Hf2SrCaO6 (space group No. 38)
functional: r2SCAN meta-GGA
ΔH_f: -3.71 eV atom⁻¹

Sn3AgAu (space group No. 5)
functional: r²SCAN+SOC
remark: doubtful: it includes the strain energy of another functional's geometry
ΔH_f: 0.04 eV atom⁻¹

AlB3N4 (space group No. 187)
functional: DFT-LDA
ΔH_f: -0.82 eV atom⁻¹

HgZnS2 (space group P3m1)
functional: DFT-LDA
ΔH_f: -0.57 eV atom⁻¹

TiLi2Al (space group Fm-3m)
functional: DFT (PBEsol)
ΔH_f: 0.09 eV atom⁻¹

SiGe9 (space group No. 160)
functional: SevenNet-0 (machine-learned potential)
ΔH_f: 0.00 eV atom⁻¹

Cd2MnOF4 (space group Cmcm)
functional: PBE+U
ΔH_f: -2.33 eV atom⁻¹

HfZrO4 (space group P-4m2)
functional: revPBE
ΔH_f: -3.23 eV atom⁻¹